- rhombohedral KMoO2 (R-3m): r²SCAN+U largest atomic moment 1.78 μB, magnetisation 0.00 T, lead of parallel spins over the best other order -61.4 meV per magnetic atom
- rhombohedral MgZrS3 (R-3): G0W0@r²SCAN (with r²SCAN's spin-orbit coupling added) calculated least direct gap by G0W0 with spin-orbit coupling 3.05 eV, calculated excess of the least direct gap over the band gap by G0W0 with spin-orbit coupling 0.34 eV
- triclinic Cu6RuO8 (P-1): r²SCAN calculated band gap 0.46 eV
- CoAgAs (Pnma): r²SCAN+rVV10 largest atomic moment 0.98 μB, magnetisation 0.00 T, size of the spin polarisation at Fermi level 0.00 %, lead of parallel spins over the best other order -19 meV per magnetic atom
- monoclinic Y3CuAs2O2 (P21/c): r²SCAN+rVV10 net moment 0.00 μB/atom
- monoclinic Gd2NbO5 (C2/m): r²SCAN calculated least direct gap 1.29 eV
- rock salt NiO: r²SCAN+U energy of formation -1.20 eV/atom; vs expt.: formation enthalpy = -240 kJ/mol (cubic, 298 K)
- monoclinic Bi2IrVTe6 (P21): r²SCAN+rVV10 energy of formation -0.27 eV/atom
- orthorhombic ZrMoN2 (Pnma), (111) surface: r²SCAN surface energy 2.09 J/m2
- trigonal Ag3InHfO5 (P31m): r²SCAN calculated band gap 0.91 eV
- Ag3VO4 (Pna21): HSEsol net moment 0.00 μB/atom
- monoclinic Y2CoVN4 (C2/m): r²SCAN volume 11.7 Å³/atom
- orthorhombic LaSbTe3 (Cmcm): r²SCAN+rVV10 net moment 0.00 μB/atom
- tetragonal KYS2 (I41/amd): r²SCAN net moment 0.00 μB/atom
- K2RuO2 (P-42m): HSE06 calculated band gap 3.14 eV
- trigonal Sc4B3Bi (P3): r²SCAN volume 16.7 Å³/atom